Calculated properties

Formula  Symmetry  System  Theory  Remark  Defect formation energy [eV]
HgZn3Te4  Pm  neutral Te vacancy (site 4 of 4), 32-atom cell, from the pure elements  r2SCAN meta-GGA  -  1.63
Ti2Pt3S5Se5  P3m1  neutral S vacancy (site 3 of 5), 45-atom cell, from the pure elements  HSE06+D3(BJ)  doubtful: it includes the strain energy of another functional's geometry  2.67
ZnSrBa2  P4/mmm, tetragonal  neutral Sr-on-Ba antisite (SrBa), 32-atom supercell, referenced to the pure elements  DFT-LDA  doubtful: it includes the strain energy of another functional's geometry  0.03
PdRhLaSi2  I-4m2, tetragonal  neutral Rh-on-Si antisite (RhSi), 25-atom supercell, referenced to the pure elements  PET-MAD-S 1.6 (machine-learned potential)  -  0.86